Relaxed structures from a DFT study of Si at the Σ9 (221)[1-10] symmetric tilt grain boundary in bcc W

They can include metastable forms and reference structures, such as a clean host or a free molecule. Learned potentials proposed many of the starting structures, and made any amorphous part.

A periodic cell (SiW147), relaxed in r2SCAN with the first 21 atoms held:
148
Lattice="11.2041 -6.7224 0 2.2408 6.7224 0 0 0 26.5355" pbc="T T T"
W 1.91 5.359 0.005
W 10.333 -1.673 0.232
W 1.039 2.964 0.796
W 5.699 3 0.773
W 7.982 -3.824 0.975
W 3.435 1.227 1.162
W 10.158 -5.342 1.298
W 7.951 1.396 1.281
W 1.156 0.064 1.926
W 5.783 0.05 1.89
W 12.121 0.029 24.604
W 3.322 0.076 24.6
W 5.559 1.39 25.25
W 9.988 1.42 25.211
W 1.021 1.227 25.325
W 9.931 -3.832 25.562
W 7.912 2.999 25.694
W 3.281 2.976 25.755
W 7.577 -1.688 26.28
W 4.79 -1.349 26.514
W 4.476 5.327 26.528
W 10.187 0.085 2.025
W 3.46 -1.494 2.442
W 7.982 -1.497 2.441
W 12.363 -1.503 2.514
W 3.43 3.734 2.739
W 5.705 -2.986 2.811
W 10.161 -3.001 2.94
W 5.669 2.254 3.43
W 7.923 -4.486 3.54
W 1.205 2.249 3.47
W 10.173 -5.962 4.04
W 3.443 0.771 3.958
W 7.917 0.773 4.004
W 5.683 -0.754 4.507
W 3.436 5.955 4.527
W 10.155 -0.75 4.585
W 5.669 4.476 5.022
W 7.913 -2.23 5.06
W 12.397 -2.247 5.074
W 3.428 2.996 5.536
W 10.157 -3.73 5.606
W 7.907 2.999 5.551
W 1.195 1.501 6.113
W 5.662 1.502 6.08
W 10.149 1.506 6.134
W 3.419 0.006 6.61
W 7.903 0.005 6.639
W 12.391 0.001 6.662
W 5.658 -1.492 7.144
W 10.142 -1.494 7.193
W 3.42 5.228 7.157
W 7.894 -2.986 7.724
W 12.383 -2.992 7.724
W 5.654 3.746 7.667
W 10.143 -4.474 8.239
W 3.414 2.252 8.206
W 7.891 2.253 8.202
W 1.175 0.765 8.743
W 5.647 0.76 8.705
W 10.135 0.763 8.753
W 7.872 -0.753 9.275
W 12.372 -0.762 9.302
W 3.418 -0.748 9.256
W 10.132 -2.258 9.823
W 5.651 -2.217 9.791
W 3.39 4.484 9.797
W 5.645 3.026 10.309
W 7.872 -3.734 10.444
W 1.166 2.999 10.481
W 10.13 -5.231 10.826
W 3.426 1.521 10.786
W 7.853 1.527 10.772
W 10.041 -0.07 11.347
W 1.247 -0.083 11.357
W 5.616 0.031 11.376
W 3.404 -1.453 11.951
W 7.841 -1.401 11.974
W 12.363 -1.256 12.071
W 10.091 -3.02 12.491
W 5.58 -2.929 12.47
W 3.479 3.723 12.49
W 5.66 2.187 12.928
W 11.402 -5.343 13.259
W 8.331 1.277 13.333
W 11.025 1.379 13.261
W 2.966 1.207 13.362
W 5.577 -0.754 13.98
W 1.236 3.694 14.04
W 7.752 -3.014 14.09
W 3.294 5.546 14.397
W 10.052 -1.316 14.471
W 5.662 4.192 14.518
W 12.265 -0.051 15.175
W 7.781 -0.18 15.283
W 3.323 -0.124 15.485
W 5.552 1.449 15.636
W 1.12 1.51 15.737
W 10.014 1.471 15.734
W 7.769 2.967 15.939
W 10.064 -3.755 15.994
W 3.371 3.011 16.007
W 7.794 -2.296 16.726
W 12.306 -2.254 16.694
Si 5.543 4.398 17.022
W 5.55 -0.791 17.246
W 10.048 -0.796 17.242
W 3.296 5.972 17.267
W 10.047 -5.967 17.777
W 7.769 0.735 17.793
W 3.314 0.775 17.882
W 7.783 -4.498 18.288
W 5.546 2.202 18.313
W 1.077 2.259 18.307
W 5.516 -2.991 18.756
W 10.034 -3.01 18.784
W 3.334 3.739 18.791
W 7.784 -1.515 19.343
W 3.293 -1.486 19.426
W 12.268 -1.511 19.358
W 1.049 0 19.904
W 5.543 -0.007 19.892
W 10.027 -0.015 19.861
W 10.025 -5.231 20.395
W 3.29 1.504 20.45
W 7.775 1.495 20.394
W 7.769 -3.739 20.91
W 1.062 2.991 20.957
W 5.537 2.995 20.973
W 5.536 -2.244 21.447
W 10.014 -2.252 21.456
W 3.286 4.47 21.494
W 7.777 -0.744 21.941
W 3.288 -0.757 22.012
W 12.237 -0.78 21.993
W 1.039 0.752 22.549
W 5.53 0.784 22.519
W 10.005 0.755 22.483
W 10.013 -4.508 23.003
W 7.77 2.258 23.024
W 3.283 2.262 23.076
W 7.774 -3.002 23.572
W 12.216 -3.014 23.734
W 5.535 3.751 23.75
W 5.575 -1.483 23.999
W 9.942 -1.509 24.076
W 3.253 5.213 24.078
W 7.78 0.099 24.528

A periodic cell (SiW147), relaxed in r2SCAN with the first 21 atoms held:
148
Lattice="11.2041 -6.7224 0 2.2408 6.7224 0 0 0 26.5355" pbc="T T T"
W 1.91 5.359 0.005
W 10.333 -1.673 0.232
W 1.039 2.964 0.796
W 5.699 3 0.773
W 7.982 -3.824 0.975
W 3.435 1.227 1.162
W 10.158 -5.342 1.298
W 7.951 1.396 1.281
W 1.156 0.064 1.926
W 5.783 0.05 1.89
W 12.121 0.029 24.604
W 3.322 0.076 24.6
W 5.559 1.39 25.25
W 9.988 1.42 25.211
W 1.021 1.227 25.325
W 9.931 -3.832 25.562
W 7.912 2.999 25.694
W 3.281 2.976 25.755
W 7.577 -1.688 26.28
W 4.79 -1.349 26.514
W 4.476 5.327 26.528
W 10.195 0.083 2.02
W 3.469 -1.499 2.435
W 7.993 -1.499 2.435
W 12.374 -1.506 2.51
W 3.442 3.73 2.733
W 5.717 -2.991 2.806
W 10.174 -3.004 2.933
W 5.685 2.248 3.423
W 7.941 -4.49 3.534
W 1.222 2.248 3.463
W 3.458 0.766 3.95
W 10.191 -5.964 4.033
W 7.937 0.767 3.997
W 5.704 -0.762 4.495
W 3.458 5.953 4.516
W 10.178 -0.755 4.576
W 5.695 4.471 5.011
W 12.421 -2.251 5.064
W 7.938 -2.237 5.051
W 3.454 2.992 5.524
W 7.933 2.99 5.536
W 10.185 -3.734 5.595
W 1.225 1.498 6.102
W 5.689 1.492 6.062
W 10.179 1.5 6.123
W 3.454 -0.003 6.592
W 7.932 -0.006 6.624
W 12.428 -0.002 6.65
W 5.694 -1.506 7.129
W 3.456 5.223 7.138
W 10.18 -1.497 7.178
W 5.692 3.731 7.649
W 7.933 -3.002 7.712
W 12.422 -2.993 7.711
W 10.182 -4.475 8.224
W 3.458 2.243 8.192
W 7.926 2.233 8.18
W 5.685 0.738 8.68
W 1.232 0.772 8.731
W 10.172 0.754 8.735
W 3.458 -0.762 9.221
W 7.924 -0.786 9.254
W 12.425 -0.752 9.283
W 3.447 4.499 9.742
W 5.688 -2.26 9.758
W 10.177 -2.264 9.808
W 5.682 2.996 10.308
W 7.919 -3.752 10.463
W 1.236 3.01 10.456
W 7.877 1.483 10.737
W 10.203 -5.21 10.802
W 3.51 1.502 10.813
W 5.667 -0.09 11.277
W 10.112 -0.076 11.32
W 1.32 -0.032 11.336
W 3.45 -1.441 11.93
W 7.879 -1.402 11.969
W 12.417 -1.233 12.034
W 3.487 3.829 12.311
W 5.55 -2.983 12.424
W 10.153 -2.984 12.448
W 5.843 1.743 12.997
W 8.924 -5.354 13.215
W 11.536 -5.348 13.257
W 8.617 1.356 13.263
W 3.097 1.64 13.488
W 7.74 -2.992 14.066
W 12.43 -2.932 14.082
W 5.471 3.866 14.259
W 10.023 -1.143 14.375
W 5.499 -1.385 14.55
W 3.293 5.385 14.555
Si 10.068 -3.792 15.128
W 7.687 -0.053 15.172
W 12.294 0 15.209
W 3.258 -0.059 15.325
W 5.462 1.518 15.703
W 10.012 1.531 15.722
W 1.067 1.53 15.796
W 7.747 2.999 16.093
W 3.265 3.026 16.211
W 7.805 -2.248 16.701
W 12.196 -2.245 16.737
W 5.505 4.504 16.811
W 9.997 -0.753 17.237
W 5.53 -0.761 17.267
W 3.238 5.982 17.306
W 9.992 -5.919 17.806
W 7.748 0.775 17.766
W 3.272 0.768 17.856
W 7.766 -4.456 18.301
W 5.508 2.246 18.324
W 1.02 2.27 18.359
W 5.516 -2.979 18.806
W 9.995 -2.968 18.834
W 3.263 3.746 18.87
W 7.759 -1.486 19.337
W 3.266 -1.488 19.393
W 12.224 -1.481 19.374
W 1.023 0.005 19.933
W 5.515 0.011 19.895
W 9.99 0.015 19.873
W 9.99 -5.213 20.42
W 7.753 1.515 20.399
W 3.263 1.508 20.456
W 7.746 -3.724 20.935
W 1.031 2.998 21
W 5.513 3.01 20.984
W 5.512 -2.225 21.453
W 9.988 -2.238 21.462
W 3.264 4.479 21.507
W 7.757 -0.733 21.948
W 3.269 -0.751 22.014
W 12.213 -0.768 22.005
W 5.515 0.795 22.525
W 9.983 0.764 22.497
W 1.021 0.757 22.563
W 9.992 -4.502 23.014
W 7.754 2.266 23.033
W 3.269 2.267 23.088
W 7.76 -2.988 23.579
W 12.201 -3.006 23.742
W 5.525 3.756 23.754
W 5.564 -1.477 24.004
W 9.929 -1.502 24.087
W 3.24 5.215 24.088
W 7.77 0.104 24.534

A periodic cell (SiW148), relaxed in r2SCAN with the first 21 atoms held:
149
Lattice="11.2041 -6.7224 0 2.2408 6.7224 0 0 0 26.5355" pbc="T T T"
W 1.91 5.359 0.005
W 10.333 -1.673 0.232
W 1.039 2.964 0.796
W 5.699 3 0.773
W 7.982 -3.824 0.975
W 3.435 1.227 1.162
W 10.158 -5.342 1.298
W 7.951 1.396 1.281
W 1.156 0.064 1.926
W 5.783 0.05 1.89
W 12.121 0.029 24.604
W 3.322 0.076 24.6
W 5.559 1.39 25.25
W 9.988 1.42 25.211
W 1.021 1.227 25.325
W 9.931 -3.832 25.562
W 7.912 2.999 25.694
W 3.281 2.976 25.755
W 7.577 -1.688 26.28
W 4.79 -1.349 26.514
W 4.476 5.327 26.528
W 10.185 0.07 2.01
W 3.459 -1.52 2.425
W 7.98 -1.52 2.426
W 12.359 -1.533 2.497
W 3.428 3.7 2.716
W 5.703 -3.018 2.79
W 10.157 -3.034 2.918
W 5.666 2.215 3.413
W 7.919 -4.525 3.522
W 1.202 2.208 3.454
W 3.441 0.719 3.939
W 10.166 -6.01 4.013
W 7.918 0.724 3.98
W 5.681 -0.812 4.476
W 3.431 5.895 4.491
W 10.151 -0.806 4.555
W 7.908 -2.292 5.032
W 12.391 -2.313 5.034
W 5.666 4.411 4.989
W 3.42 2.917 5.498
W 7.906 2.931 5.514
W 10.149 -3.801 5.568
W 5.665 1.417 6.036
W 1.181 1.409 6.071
W 10.143 1.426 6.093
W 3.417 -0.097 6.576
W 7.895 -0.077 6.602
W 12.381 -0.088 6.632
W 5.651 -1.588 7.103
W 10.132 -1.575 7.148
W 3.414 5.122 7.09
W 12.362 -3.088 7.641
W 5.648 3.651 7.596
W 7.896 -3.076 7.687
W 3.406 2.099 8.134
W 7.92 2.145 8.137
W 10.102 -4.579 8.171
W 5.63 0.614 8.632
W 1.178 0.603 8.687
W 10.128 0.674 8.712
W 7.888 -0.861 9.229
W 3.39 -0.887 9.302
W 12.354 -0.882 9.277
W 5.665 -2.364 9.717
W 3.383 4.277 9.66
W 10.105 -2.328 9.772
W 5.713 2.734 10.121
W 1.062 2.765 10.192
W 7.888 -3.797 10.491
W 7.878 1.41 10.732
W 10.101 -5.332 10.751
W 3.399 1.558 10.927
W 5.605 -0.205 11.232
W 1.149 -0.343 11.283
W 10.08 -0.058 11.351
W 7.875 -1.38 11.973
Si 2.259 3.867 12.046
W 4.774 4.05 12.01
W 5.43 -2.875 12.388
W 10.35 -2.928 12.389
W 12.307 -0.697 12.595
W 3.455 -0.356 12.766
W 0.893 1.53 13.017
W 5.999 1.493 13.115
W 8.706 1.496 13.213
W 9.109 -5.094 13.294
W 3.418 2.408 13.782
W 7.808 -2.913 14.059
W 12.291 -2.802 14.317
W 5.619 3.98 14.369
W 10.022 -1.155 14.49
W 3.387 5.461 14.525
W 5.609 -1.274 14.578
W 7.761 0.103 15.192
W 12.384 0.127 15.234
W 3.342 0.206 15.311
W 10.056 1.626 15.728
W 5.578 1.646 15.804
W 1.102 1.657 15.782
W 10.046 -3.584 16.14
W 7.828 3.116 16.168
W 3.339 3.182 16.323
W 7.811 -2.121 16.728
W 12.282 -2.078 16.814
W 5.576 4.656 16.848
W 1.087 -0.605 17.321
W 5.572 -0.623 17.308
W 10.041 -0.625 17.264
W 10.04 -5.835 17.826
W 7.81 0.872 17.819
W 3.318 0.884 17.881
W 7.8 -4.364 18.327
W 1.071 2.365 18.378
W 5.56 2.359 18.383
W 5.562 -2.88 18.847
W 10.034 -2.88 18.84
W 3.309 3.854 18.914
W 3.308 -1.393 19.436
W 7.798 -1.396 19.369
W 12.269 -1.393 19.418
W 1.058 0.099 19.949
W 5.552 0.101 19.93
W 10.031 0.093 19.898
W 10.024 -5.138 20.44
W 7.786 1.592 20.435
W 3.298 1.587 20.488
W 7.784 -3.654 20.952
W 1.053 3.069 21.02
W 5.545 3.081 21.023
W 5.547 -2.162 21.477
W 10.015 -2.176 21.493
W 3.292 4.544 21.535
W 3.293 -0.693 22.029
W 7.783 -0.676 21.971
W 12.237 -0.712 22.027
W 5.537 0.844 22.549
W 10.004 0.814 22.511
W 1.039 0.808 22.58
W 10.01 -4.461 23.031
W 3.285 2.307 23.107
W 7.776 2.307 23.052
W 7.772 -2.956 23.597
W 12.214 -2.975 23.768
W 5.54 3.789 23.782
W 5.576 -1.447 24.015
W 9.938 -1.479 24.099
W 3.253 5.242 24.097
W 7.781 0.122 24.55

A periodic cell (W148), relaxed in r2SCAN with the first 21 atoms held:
148
Lattice="11.2041 -6.7224 0 2.2408 6.7224 0 0 0 26.5355" pbc="T T T"
W 1.91 5.359 0.005
W 10.333 -1.673 0.232
W 1.039 2.964 0.796
W 5.699 3 0.773
W 7.982 -3.824 0.975
W 3.435 1.227 1.162
W 10.158 -5.342 1.298
W 7.951 1.396 1.281
W 1.156 0.064 1.926
W 5.783 0.05 1.89
W 12.121 0.029 24.604
W 3.322 0.076 24.6
W 5.559 1.39 25.25
W 9.988 1.42 25.211
W 1.021 1.227 25.325
W 9.931 -3.832 25.562
W 7.912 2.999 25.694
W 3.281 2.976 25.755
W 7.577 -1.688 26.28
W 4.79 -1.349 26.514
W 4.476 5.327 26.528
W 10.188 0.083 2.02
W 3.467 -1.501 2.433
W 7.985 -1.501 2.436
W 12.366 -1.507 2.507
W 3.436 3.727 2.729
W 5.709 -2.994 2.811
W 10.163 -3.003 2.934
W 5.676 2.245 3.423
W 7.928 -4.493 3.536
W 1.212 2.245 3.459
W 3.451 0.762 3.949
W 10.177 -5.966 4.028
W 7.925 0.764 4.001
W 5.693 -0.765 4.496
W 3.447 5.948 4.507
W 10.16 -0.757 4.576
W 5.681 4.463 5.015
W 12.403 -2.256 5.058
W 7.921 -2.239 5.056
W 3.44 2.98 5.518
W 7.917 2.984 5.542
W 10.165 -3.738 5.59
W 1.204 1.49 6.09
W 5.675 1.486 6.069
W 10.159 1.497 6.129
W 3.441 -0.014 6.59
W 7.91 -0.014 6.633
W 12.399 -0.004 6.638
W 5.674 -1.516 7.126
W 3.43 5.213 7.111
W 10.153 -1.505 7.181
W 7.911 -3.01 7.721
W 12.389 -2.999 7.693
W 5.671 3.722 7.658
W 10.155 -4.479 8.23
W 3.428 2.227 8.187
W 7.908 2.221 8.189
W 5.647 0.742 8.686
W 1.206 0.769 8.681
W 10.145 0.755 8.748
W 3.432 -0.783 9.231
W 7.905 -0.797 9.263
W 12.373 -0.762 9.256
W 5.658 -2.297 9.743
W 3.416 4.471 9.672
W 10.147 -2.266 9.817
W 5.651 2.963 10.342
W 1.214 2.998 10.445
W 7.895 -3.756 10.518
W 10.168 -5.222 10.805
W 7.846 1.478 10.759
W 3.45 1.497 10.869
W 5.605 -0.19 11.228
W 1.226 -0.085 11.185
W 10.111 -0.069 11.348
W 7.861 -1.337 12.011
W 12.399 -1.288 12.01
W 3.555 4.03 12.211
W 5.496 -2.967 12.417
W 10.197 -3.008 12.483
W 3.375 -0.64 12.654
W 5.986 1.431 13.104
W 0.6 1.274 13.24
W 8.718 1.393 13.231
W 9.113 -5.338 13.256
W 3.288 2.093 13.731
W 7.77 -3.008 14.012
W 12.394 -2.954 14.07
W 5.531 3.835 14.14
W 10.059 -1.206 14.411
W 5.532 -1.369 14.556
W 3.32 5.303 14.621
W 3.284 0.027 15.248
W 7.708 -0.03 15.156
W 12.346 -0.045 15.2
W 10.023 1.515 15.684
W 1.081 1.537 15.795
W 5.52 1.544 15.755
W 10.022 -3.698 16.029
W 7.779 3.008 16.093
W 3.308 3.043 16.271
W 7.791 -2.231 16.686
W 12.24 -2.224 16.749
W 5.553 4.519 16.779
W 10.015 -0.742 17.218
W 5.534 -0.733 17.264
W 3.296 5.992 17.308
W 10.009 -5.937 17.795
W 7.78 0.781 17.773
W 3.293 0.775 17.86
W 7.777 -4.453 18.283
W 1.044 2.272 18.347
W 5.537 2.265 18.339
W 5.538 -2.969 18.809
W 10.009 -2.973 18.805
W 3.287 3.761 18.884
W 7.776 -1.475 19.335
W 3.289 -1.48 19.398
W 12.242 -1.48 19.381
W 1.035 0.018 19.929
W 5.534 0.021 19.899
W 10.01 0.018 19.866
W 10.005 -5.209 20.413
W 7.77 1.523 20.403
W 3.28 1.514 20.458
W 7.767 -3.717 20.922
W 1.037 3.006 20.992
W 5.529 3.018 20.99
W 5.531 -2.219 21.454
W 10 -2.232 21.468
W 3.277 4.486 21.511
W 7.772 -0.729 21.949
W 12.224 -0.764 22.011
W 3.281 -0.744 22.014
W 5.526 0.799 22.528
W 9.995 0.769 22.492
W 1.029 0.764 22.563
W 10.001 -4.497 23.014
W 7.766 2.27 23.032
W 3.276 2.271 23.09
W 7.766 -2.988 23.579
W 12.209 -3.002 23.746
W 5.533 3.762 23.759
W 5.572 -1.473 24.005
W 9.935 -1.5 24.087
W 3.247 5.219 24.089
W 7.777 0.106 24.535

A periodic cell (SiW147), relaxed in r2SCAN with the first 21 atoms held:
148
Lattice="11.2041 -6.7224 0 2.2408 6.7224 0 0 0 26.5355" pbc="T T T"
W 1.91 5.359 0.005
W 10.333 -1.673 0.232
W 1.039 2.964 0.796
W 5.699 3 0.773
W 7.982 -3.824 0.975
W 3.435 1.227 1.162
W 10.158 -5.342 1.298
W 7.951 1.396 1.281
W 1.156 0.064 1.926
W 5.783 0.05 1.89
W 12.121 0.029 24.604
W 3.322 0.076 24.6
W 5.559 1.39 25.25
W 9.988 1.42 25.211
W 1.021 1.227 25.325
W 9.931 -3.832 25.562
W 7.912 2.999 25.694
W 3.281 2.976 25.755
W 7.577 -1.688 26.28
W 4.79 -1.349 26.514
W 4.476 5.327 26.528
W 10.182 0.078 2.025
W 3.454 -1.505 2.44
W 7.976 -1.506 2.44
W 12.358 -1.514 2.514
W 3.424 3.722 2.743
W 5.697 -2.998 2.812
W 10.154 -3.014 2.939
W 5.66 2.238 3.432
W 7.913 -4.502 3.54
W 1.197 2.234 3.471
W 10.163 -5.98 4.04
W 3.434 0.751 3.958
W 7.907 0.755 4.006
W 5.671 -0.778 4.504
W 3.426 5.934 4.525
W 10.143 -0.773 4.583
W 5.656 4.452 5.024
W 7.898 -2.255 5.06
W 12.384 -2.27 5.075
W 3.414 2.97 5.536
W 10.143 -3.756 5.605
W 7.892 2.971 5.554
W 1.179 1.471 6.112
W 5.645 1.471 6.082
W 10.133 1.475 6.133
W 3.405 -0.028 6.613
W 7.882 -0.028 6.637
W 12.374 -0.032 6.661
W 5.638 -1.53 7.147
W 10.121 -1.529 7.191
W 3.402 5.193 7.159
W 7.872 -3.025 7.722
W 12.365 -3.03 7.728
W 5.633 3.702 7.669
W 10.12 -4.513 8.237
W 3.396 2.211 8.201
W 7.865 2.205 8.207
W 1.15 0.728 8.737
W 5.629 0.706 8.716
W 10.102 0.72 8.749
W 3.397 -0.797 9.257
W 7.848 -0.805 9.268
W 12.342 -0.805 9.298
W 5.622 -2.283 9.791
W 10.114 -2.307 9.822
W 3.369 4.439 9.788
W 5.615 2.96 10.324
W 7.831 -3.797 10.432
W 1.138 2.949 10.509
W 10.079 -5.268 10.816
W 3.407 1.463 10.764
W 7.807 1.455 10.813
W 1.191 -0.096 11.337
W 9.999 -0.13 11.337
W 5.621 -0.095 11.402
W 3.381 -1.461 11.948
W 7.817 -1.5 11.93
W 12.325 -1.272 12.086
W 5.509 -3.071 12.477
W 10.034 -3.022 12.518
W 3.439 3.752 12.463
W 5.455 1.963 12.952
W 10.866 1.319 13.243
W 11.223 -5.352 13.262
W 2.584 1.371 13.28
W 8.114 1.083 13.394
W 7.686 -3.134 14.026
W 12.372 -2.981 14.047
W 5.888 -1.095 14.291
W 5.713 4.054 14.294
W 9.937 -1.259 14.457
W 3.407 5.52 14.458
W 12.254 -0.086 15.155
W 3.549 -0.013 15.196
Si 7.85 0.018 15.568
W 1.151 1.526 15.701
W 5.668 1.591 15.697
W 10.016 1.501 15.759
W 10.049 -3.721 15.96
W 3.394 3.045 16.043
W 7.844 3.056 16.127
W 7.817 -2.232 16.692
W 12.304 -2.238 16.698
W 5.578 4.566 16.815
W 10.042 -0.75 17.229
W 5.636 -0.703 17.239
W 3.337 6.005 17.237
W 10.061 -5.935 17.753
W 3.353 0.82 17.786
W 7.81 0.814 17.884
W 7.822 -4.45 18.305
W 1.093 2.282 18.281
W 5.568 2.298 18.306
W 10.052 -2.977 18.781
W 5.572 -2.941 18.822
W 3.322 3.77 18.818
W 12.282 -1.472 19.339
W 7.814 -1.477 19.353
W 3.326 -1.449 19.371
W 1.074 0.029 19.885
W 5.555 0.043 19.895
W 10.052 0.017 19.876
W 10.044 -5.204 20.392
W 3.309 1.534 20.416
W 7.792 1.545 20.429
W 7.799 -3.711 20.929
W 1.07 3.01 20.953
W 5.548 3.036 20.976
W 5.55 -2.203 21.45
W 10.036 -2.23 21.457
W 3.302 4.498 21.476
W 12.257 -0.763 21.989
W 3.298 -0.73 21.999
W 7.791 -0.722 21.953
W 1.051 0.77 22.537
W 5.537 0.809 22.519
W 10.017 0.772 22.49
W 10.027 -4.496 23.006
W 7.779 2.278 23.039
W 3.29 2.279 23.07
W 7.782 -2.983 23.574
W 12.227 -3.001 23.725
W 5.538 3.767 23.741
W 5.577 -1.467 24.002
W 9.952 -1.5 24.078
W 3.258 5.223 24.08
W 7.783 0.107 24.534

A slab (SiW147), relaxed in r2SCAN with the first 21 atoms held:
148
Lattice="11.2041 -6.7224 0 2.2408 6.7224 0 0 0 38.45" pbc="T T F"
W 12.135 0.045 17.846
W 3.333 0.087 17.829
W 10.001 1.436 18.449
W 5.567 1.406 18.485
W 1.035 1.242 18.561
W 9.951 -3.811 18.805
W 7.915 3.011 18.934
W 3.298 2.985 18.987
W 7.59 -1.7 19.504
W 4.804 -1.333 19.755
W 4.493 5.34 19.76
W 1.932 5.364 19.775
W 10.347 -1.648 20.003
W 5.712 3.011 20.547
W 1.056 2.975 20.565
W 7.99 -3.815 20.746
W 3.447 1.26 20.946
W 10.169 -5.329 21.072
W 7.964 1.414 21.062
W 1.169 0.076 21.694
W 5.792 0.073 21.661
W 1.036 0.881 6.504
W 5.516 0.884 6.501
W 10.002 0.884 6.495
W 10.002 -4.416 6.941
W 3.276 2.309 6.943
W 7.759 2.307 6.937
W 7.758 -2.925 7.417
W 12.241 -2.926 7.423
W 5.514 3.797 7.422
W 5.514 -1.459 7.867
W 10 -1.458 7.864
W 3.274 5.261 7.872
W 3.275 0.007 8.295
W 7.758 0.008 8.29
W 12.24 0.005 8.293
W 1.035 1.517 8.916
W 5.514 1.521 8.913
W 9.998 1.518 8.907
W 10.001 -3.722 9.435
W 3.275 3.001 9.441
W 7.757 3.003 9.432
W 7.759 -2.221 9.947
W 12.24 -2.224 9.96
W 5.513 4.502 9.957
W 5.514 -0.733 10.476
W 10.003 -0.736 10.473
W 3.276 5.986 10.486
W 10.001 -5.958 11.014
W 3.273 0.768 11.024
W 7.757 0.769 11.007
W 7.761 -4.46 11.562
W 1.038 2.26 11.58
W 5.514 2.267 11.574
W 5.514 -2.957 12.08
W 10.003 -2.967 12.087
W 3.275 3.757 12.104
W 3.272 -1.464 12.612
W 7.761 -1.462 12.592
W 12.242 -1.474 12.616
W 5.513 0.031 13.131
W 10.004 0.022 13.124
W 1.032 0.019 13.15
W 10.004 -5.216 13.664
W 3.273 1.513 13.682
W 7.755 1.525 13.653
W 7.76 -3.716 14.172
W 1.038 3.003 14.216
W 5.517 3.02 14.21
W 5.52 -2.213 14.691
W 10 -2.23 14.713
W 3.275 4.488 14.733
W 12.229 -0.764 15.246
W 3.275 -0.743 15.237
W 7.763 -0.724 15.194
W 9.993 0.774 15.737
W 1.032 0.766 15.79
W 5.522 0.804 15.758
W 10.006 -4.491 16.256
W 3.277 2.277 16.313
W 7.762 2.277 16.271
W 7.767 -2.974 16.823
W 12.218 -2.994 16.982
W 5.532 3.773 16.986
W 5.568 -1.461 17.241
W 9.941 -1.487 17.325
W 3.254 5.229 17.32
W 7.78 0.114 17.778
W 10.21 0.097 21.804
W 3.483 -1.485 22.209
W 8.005 -1.487 22.206
W 12.389 -1.497 22.283
W 3.458 3.743 22.517
W 5.73 -2.976 22.585
W 10.187 -2.993 22.704
W 1.238 2.256 23.238
W 5.703 2.263 23.204
W 7.953 -4.475 23.312
W 3.477 0.779 23.727
W 10.207 -5.951 23.807
W 7.95 0.782 23.774
W 5.721 -0.744 24.262
W 10.191 -0.74 24.346
W 3.475 5.963 24.288
W 7.955 -2.215 24.819
W 12.434 -2.238 24.827
W 5.715 4.487 24.786
W 3.474 3.006 25.299
W 7.948 3.013 25.317
W 10.201 -3.714 25.362
W 5.712 1.516 25.842
W 1.239 1.517 25.862
W 10.195 1.518 25.887
W 3.477 0.017 26.359
W 7.95 0.023 26.392
W 12.442 0.018 26.405
W 5.709 -1.472 26.89
W 3.475 5.236 26.889
W 10.198 -1.487 26.961
W 5.705 3.74 27.447
W 7.958 -2.983 27.481
W 12.439 -2.988 27.473
W 10.186 -4.473 28.014
W 3.486 2.244 27.986
W 7.949 2.244 27.985
W 10.183 0.747 28.543
W 1.244 0.752 28.507
W 5.717 0.761 28.511
W 3.461 -0.737 29.021
W 7.964 -0.741 29.025
W 12.443 -0.738 29.043
W 5.705 -2.192 29.451
W 3.476 4.499 29.55
W 10.198 -2.255 29.697
W 1.234 2.983 30.123
W 7.918 -3.708 30.152
W 5.743 2.981 30.172
W 10.19 -5.193 30.552
W 3.485 1.53 30.601
W 7.942 1.526 30.607
W 5.726 -0.015 31.043
W 1.224 0.062 31.041
W 10.202 0.067 31.041
W 3.421 -1.435 31.499
W 7.968 -1.393 31.468
W 12.478 -1.4 31.497
Si 5.723 -2.844 31.883
W 3.44 3.873 31.956
